NaLiCu2Te2 (P-4m2) was studied in HSE06, where its calculated band gap equals 1.72 eV. CsOH (No. 156) was studied in HSE06, where its calculated band gap equals 4.75 eV. LiYS<sub>2</sub> (No. 166) was studied in DD-r²SCANH with spin-orbit coupling, where its calculated band gap equals 3.49 eV. Within HSE06, KBaScF<sub>6</sub> (No. 44) is found to have a calculated band gap of 8.15 eV. β-BaCu<sub>2</sub>S<sub>2</sub> was studied in r²SCAN+rVV10, where its calculated band gap equals 0.68 eV. Measurements on BaCu2S2 (phase not stated) find a band gap of 2.3 eV. Within r2SCAN, BaAl2Se4 (Cccm) is found to have a calculated band gap of 3.56 eV. anti-K2NiF4-type Ca<sub>4</sub>Sb<sub>2</sub>O was studied in an optimally tuned hybrid with spin-orbit coupling, where its calculated band gap equals 1.72 eV. Within GW (G0W0 from r²SCAN), KNbMoO<sub>6</sub> (No. 160) (start: r²SCAN) is found to have a calculated band gap of 3.52 eV. Rb<sub>2</sub>PdH<sub>3</sub> (No. 71) was studied in r²SCAN+rVV10, where its calculated band gap equals 0.00 eV. CaYH4 (P4/mmm) was studied in r2SCAN, where its calculated band gap equals 0.00 eV. orthorhombic SiSe<sub>2</sub> was studied in HSE06, where its calculated band gap equals 2.63 eV. In the lab, SiSe2 (phase not stated) shows a band gap of 2.4 eV. Within r²SCAN+rVV10, ScGaOBr<sub>2</sub> (No. 63) is found to have a calculated band gap of 2.92 eV. Within HSE06, Nb<sub>2</sub>O<sub>3</sub>BrCl<sub>3</sub> (No. 33) is found to have a calculated band gap of 3.30 eV. Within DD-r²SCANH with spin-orbit coupling, Rb<sub>3</sub>Cu<sub>3</sub>P<sub>2</sub> (No. 166) is found to have a calculated band gap of 2.46 eV. Within HSE06, Rb<sub>2</sub>WO<sub>4</sub> (No. 70) is found to have a calculated band gap of 6.02 eV. Within HSE06, Na(H2S)(SeH) (C2/m) is found to have a calculated band gap of 4.07 eV. α-Hg<sub>2</sub>MoO<sub>4</sub> was studied in HSE06, where its calculated band gap equals 2.59 eV. Within HSE06, ZrSeS2 (Pm) is found to have a calculated band gap of 1.32 eV. KIrTe2 (P-3m1) was studied in r2SCAN, where its calculated band gap equals 1.13 eV. Within HSE06, KInS<sub>2</sub> (No. 122) is found to have a calculated band gap of 2.94 eV. Within HSE06, Ge<sub>3</sub>Br<sub>2</sub>Cl<sub>4</sub> (No. 2) is found to have a calculated band gap of 3.36 eV. CdGa<sub>2</sub>I<sub>8</sub> (No. 147) was studied in rev-vdW-DF2, where its calculated band gap equals 0.94 eV. KNbO<sub>3</sub> (No. 62) was studied in r2SCAN, where its calculated band gap equals 2.38 eV. K<sub>3</sub>Rh(OH)<sub>6</sub> (No. 167) was studied in HSE06, where its calculated band gap equals 4.22 eV.